Computed values

tetragonal MgNb₂Ir₃ in P4/mmm
functional: r²SCAN+rVV10
formation energy: -0.53 eV/atom

PtCu2Al3 in Cmmm
functional: r2SCAN
formation energy: -0.50 eV/atom

orthorhombic Al₄N₃P in Pmm2
functional: SCAN
remark: doubtful: it includes the strain energy of another functional's geometry
formation energy: -1.24 eV/atom

K3RbAu2Sb2 in Pm
functional: LDA
remark: doubtful: it includes the strain energy of another functional's geometry
formation energy: -0.50 eV/atom

orthorhombic RhPt₂NiAl₄ in Cmmm
functional: MS-B86bl
remark: doubtful: it includes the strain energy of another functional's geometry
formation energy: -0.97 eV/atom

rhombohedral InGa₃P₃As in R3m
functional: PET-OMAD-S (machine-learned potential)
formation energy: -0.31 eV/atom

AlSiO3 in P-31m
functional: rev-vdW-DF2
remark: doubtful: it includes the strain energy of another functional's geometry
formation energy: -2.90 eV/atom

Zn4Se3Te in Pmm2
functional: PET-OMat-S (machine-learned potential)
remark: doubtful: it includes the strain energy of another functional's geometry
formation energy: -0.49 eV/atom

cubic V₆AlSb in Pm3̄
functional: OFR2
remark: doubtful: it includes the strain energy of another functional's geometry
formation energy: -0.19 eV/atom

tetragonal LuMgNO in P4/mmm
functional: r2SCAN
formation energy: -2.39 eV/atom

monoclinic MgPb₄TeS₃Se in Cm
functional: PET-OMAD-S (machine-learned potential)
formation energy: -0.63 eV/atom

monoclinic Ga₃In₂As₄Sb in Cm
functional: r²SCAN+D3(BJ)
remark: doubtful: it includes the strain energy of another functional's geometry
formation energy: -0.35 eV/atom

Cu2TlBSe4 in I-4
functional: SevenNet-l3i5+D3(BJ) (machine-learned potential)
formation energy: -0.12 eV/atom

rhombohedral Ti₃Te₄ in R3̄m
functional: PET-OMat-S (machine-learned potential)
remark: doubtful: it includes the strain energy of another functional's geometry
formation energy: -0.52 eV/atom

monoclinic Mg₂SiGeO₆ in C2/m
functional: MACE-MPA-0+D3(BJ) (machine-learned potential)
formation energy: -2.54 eV/atom

tetragonal LaGe₂TaO₈ in I4̄
functional: r²SCAN+D3(BJ)-ATM
formation energy: -2.57 eV/atom

monoclinic Ba₂Ga₂O₅ in C2/m
functional: SevenNet-l3i5 (machine-learned potential)
formation energy: -2.20 eV/atom

LuHfNbO6 in P-31c
functional: SevenNet-0 (machine-learned potential)
formation energy: -3.22 eV/atom

LuYO4 in Cm
functional: BLYP
formation energy: -3.12 eV/atom

orthorhombic Cs₂Na₂TiTe₄ in C222
functional: HSE06
remark: doubtful: it includes the strain energy of another functional's geometry
formation energy: -1.09 eV/atom

rhombohedral Y₂B in R3̄m
functional: r2SCAN
formation energy: -0.03 eV/atom

hexagonal Al₂B in P6₃/mmc
functional: r²SCAN+D3(BJ)
formation energy: 0.21 eV/atom

orthorhombic In₄AuAs₅ in Imm2
functional: rev-vdW-DF2
formation energy: -0.04 eV/atom

Ge2N2O in I4/mmm
functional: PBEsol
formation energy: -0.39 eV/atom

NaScGeO4 in I-4
functional: PBEsol
formation energy: -2.33 eV/atom

tetragonal NaLi₂GaI₄ in I4/mmm
functional: r2SCAN
formation energy: -1.22 eV/atom

Ti3Li in P4/mmm
functional: HSE06
formation energy: 0.18 eV/atom

rhombohedral Ga₇As₄Sb₃ in R3m
functional: r²SCAN+SOC
remark: doubtful: it includes the strain energy of another functional's geometry
formation energy: -0.32 eV/atom

rhombohedral LuTl₂InCl₆ in R3
functional: HSE06
formation energy: -1.61 eV/atom

TaNb2Mo3 in P4/mmm
functional: MS-B86bl
formation energy: -0.15 eV/atom

rhombohedral Al₄PAs₂Sb in R3m
functional: LDA
formation energy: -0.38 eV/atom

monoclinic Sr₂SiGeO₆ in P2₁
functional: r2SCAN
formation energy: -2.85 eV/atom